DFT results

Task: estimate the r2SCAN+rVV10 result for hexagonal LaHBr₂ (space group P6₃/mmc, No. 194).
Answer: exfoliation energy 12.5 meV/Å², exfoliation energy 45 meV/atom, layer ionisation energy 7.50 eV and layer electron affinity 3.14 eV

Q: What does r2SCAN+rVV10 with HSE06 band edges give for zinc substituting for magnesium in zincblende magnesium selenide (space group F-43m, No. 216)?
A: The unpaired electrons (charge +1) is 1 and the unpaired electrons (charge 0) is 0.00.

Q: What does DFT-HSE06 give for an aluminum–zirconium defect pair (Al_{Hf}–Zr_{Hf}) in baddeleyite-type hafnium dioxide (remark: the host may rearrange around Al_Hf–Zr_Hf(+1); shallow levels aren't counted)?
A: The highest stable charge is 1 e.

Q: What does DFT-r2SCAN give for the (103) surface of Y2FeAl4Ge2 (space group I4/mmm) (ending in Y over Al)?
A: The outer atoms move out from slab middle (Y) is -0.26 Å.